Crystal & Space group & Case & Functional & Remark & Result \\
\hline
MoVS4 & Pmma & two-dimensional crystal, number of layers: 3 & DFT-LDA & - & work function φ 6.13 eV \\
PtSSe & - & neutral missing selenium atom in a sheet, supercell of 36 atoms & GGA-PBE & - & calculated widest DOS gap near the Fermi level EF 0.916 eV; calculated gap between the highest occupied and lowest unoccupied levels 0.916 eV \\
Ta2WMoP4 & Amm2 & tellurium replacing phosphorus (next to 1 Mo, 4 Ta and 1 W), substituted fraction x = 1/12 & r2SCAN meta-GGA & - & substitutional energy 3.21 eV \\
NaBeAs & P63/mmc & (11-20) slab, 5.7 Å thin film & GGA-PBE & - & electron affinity χ 3.17 eV \\
BiSb3Se3Te3 & Pm & two-dimensional crystal, 1 monolayer & LAK & doubtful & electron affinity χ 3.88 eV \\
Ti2ZnSi & Pmmm & - & PET-MAD-S 1.6 (machine-learned potential) & - & K0 123 GPa \\
rutile GeO2 & P42/mnm & neutral missing oxygen atom, supercell of 24 atoms & GGA-PBEsol & - & avg. 1NN radial relaxation around the defect (+ outward, − inward) -0.051 Å; displacement d_max of the most displaced host atom 0.110 Å \\
CoCu & P-3m1 & (10-10) slab, 8.7 Å thin film & RPBE & - & net spin moment 0.83 Bohr magnetons per atom \\
ordered Sc0.5In0.5N & P4/mmm & (110) slab, 9.2 Å thin film & GGA-PBE & doubtful: the gap is so narrow that the bands may be crossed or inverted & calculated min. direct gap 0.514 eV \\
Ga3ScAl2N6 & P31m & (10-10) slab, 4.8 Å thin film & GGA-PBE & doubtful: it includes the strain energy of another functional's geometry & surface energy γ 2.10 J/m² \\
Sr2CdSi2O7 & P-421m & - & RPBE & doubtful: it includes the strain energy of another functional's geometry & formation energy -2.47 eV per atom \\
Ga5N2Sb3 & C2 & - & MACE-MPA-0 (machine-learned potential) & - & GH 21.13 GPa; polycrystalline Young's modulus (Hill) 56.08 GPa; highest Gamma-point phonon wavenumber of the calculated cell 376.6 cm^-1; Hill-averaged Poisson ratio 0.327; polycrystalline P-wave velocity 3.744 km/s; speed of sound (shear waves, polycrystal) 1.898 km/s \\